Calculated properties

At the DFT (r2SCAN) level, a BaNb2O6(120) slab [Pbam] shows a r2SCAN molecular adsorption energy of H2 of -0.11 eV.
At the an optimally tuned hybrid (PBE-based) level, AgCd2AlTe4 [I-42m] shows a tuned amount of Fock exchange in the short range of 35.1 % and a spatial spread of the Wannier orbital on which the hybrid functional is tuned of 3.38 Å².